At the r²SCAN+rVV10 level, the Cu monomer on Al(111) with a quarter of the first-layer atoms replaced by Ga (remark: the added element's arrangement is assumed) shows an adatom–Al bond length (shortest) at the lowest-barrier diffusion transition state of 2.34 Å, an adatom height at the transition state of the easiest hop, relative to the clean surface's outermost atom of 1.58 Å and an absolute Hirshfeld spin moment of the adatom at the saddle point of the easiest hop of 0.00 Bohr magnetons.